| formula | symmetry | system | method | optical absorption threshold at 10 per micron [eV] | optical reflectance for 589 nm light [%] | n at 589 nm | optical constant k at λ = 589 nm | n at 193 nm | optical constant k at λ = 193 nm |
|---|---|---|---|---|---|---|---|---|---|
| trigonal Sr$_{2}$SeI$_{2}$ | P$\bar{3}$m1 | on the lattice of Sr2TeI2 | HSE06+D3(BJ) | 4.572 | 10.77 | 1.977 | 0.000 | 2.522 | 0.862 |